Crystal & Symmetry & Case & Functional & Result \\
\hline
(110)-oriented Al$_3$Ir$_5$ surface & P4/mmm, no. 123 & - & r2SCAN & γ$_{surf}$ 2.19 J/m² \\
CuK$_5$O$_4$ & P-1, no. 2 & - & r2SCAN+U & bulk modulus B$_0$ 26 GPa \\
Cu$_2$SrNaSb$_2$ & P-3m1, no. 164 & spin-orbit: if heavy & the Boltzmann equation for a metal (on r2SCAN's electron-phonon coupling, with PBEsol's spin-orbit correction) & phonon contribution to the electrical resistivity at 300 K at the r2SCAN level, with any spin-orbit coupling (SOC) correction included 16.17 μΩ cm; phonon-limited electrical resistivity at 300 K in the lowest-resistivity direction 10.82 μΩ cm; ρ$_{max}$/ρ$_{min}$ over crystal directions 124.03; electronic mean free path ℓ at T = 300 K from r²SCAN, with any spin–orbit coupling correction included 19.3 nm; electron Drude lifetime τ$_D$ at T = 300 K from r2SCAN, with spin–orbit correction if any 23.1 fs; r2SCAN resistivity of a square wire of width 8 nm at 300 K, including any spin-orbit correction 23.5 μΩ cm \\
triniobium octaiodide (Nb$_3$I$_8$) & P3m1, no. 156 & - & r2SCAN+D4 & net magnetic moment μ 0.00 μB per atom \\